Computed values

Zr2ThBa3O9 (P-3m1, no. 164); DFT (r2SCAN); m* of holes parallel to the (001) plane: 1.5 m_0; hole effective mass along the c axis: 1.1 m_0
HfAgGeO5 (C2/c, no. 15); DFT (r2SCAN); mean Bader effective charge Q_B of Ag: 1.04 e; mean Bader effective charge Q_B of Hf: 2.77 e; mean Bader effective charge Q_B of Ge: 2.49 e; mean Bader effective charge Q_B of O: -1.26 e
Al3Pt4ScCa2 (P-4m2, no. 115); DFT (r2SCAN); mean Bader effective charge Q_B of Ca: 1.44 e; mean Bader effective charge Q_B of Sc: 1.56 e; mean Bader effective charge Q_B of Pt: -2.43 e; mean Bader effective charge Q_B of Al: 1.76 e
Ca2LaRuO6 (P21/c); DFT (r2SCAN); ⟨V_Bader⟩(Ca): 12.1 Å3; ⟨V_Bader⟩(La): 18.2 Å3; ⟨V_Bader⟩(Ru): 9.9 Å3; ⟨V_Bader⟩(O): 14.0 Å3